Formula	Space group	System	Method	Remark	Result	measured
indium mononitride	-	under biaxial strain of -3% in the (10-10) plane, other dimensions fixed	DFT (PBE)	-	frequency of the lowest Γ-point optical mode (negative values denote imaginary frequencies) 78.31 1/cm	-
Ba3GeO4	Pm-3m	-	DFT (PBEsol)	-	bulk modulus B_0 84 GPa	-
3C-SiC	F-43m	+3% biaxial strain in the (111) plane, other dimensions held	GW (G0W0@PBE)	-	calculated band-gap energy 2.1 eV	unstrained SiC (3C, F-43m): band gap = 2.36 eV (approximate)
MgZn6O7	R3m	-	SevenNet-0+D3(BJ) (machine-learned potential)	-	bulk modulus B_0 133 GPa	-
Cs2KScI6	Fm-3m	-	r2SCAN meta-GGA	-	ρ_calc 3.845 g/cm3; average nearest-neighbor distance 3.232 Å; cell length a 12.43 Å; average of the 6 shortest interatomic distances from the Sc site 2.885 Å	-
Hf2W	Cmmm	-1.2% [010] uniaxial strain	DFT (PBEsol)	-	longest center-to-vertex distance in the W coordination polyhedron 2.635 Å; ⟨ε_⊥⟩ 0.374 %	-
Sr3CrNiO6	R-3c	-	PBE+U	-	largest local spin magnetic moment μ_spin 2.030 μ_B	-
Mg2CdZnO4	Pm	shear strain of +1.12% between the [001] and [010] directions	DFT (PBEsol)	doubtful	hole eff. mass (directional harmonic avg.) 0.736 m₀	-